First-principles data

Task: estimate the hybrid DFT (HSE06) result for CsTlSiSe2S in No. 12.
Answer: theoretical band gap 3.07 eV

Q: What does DFT (r2SCAN) give for Ca2AgAu4Ge3 in No. 115?
A: The ΔHf is -0.43 eV per atom.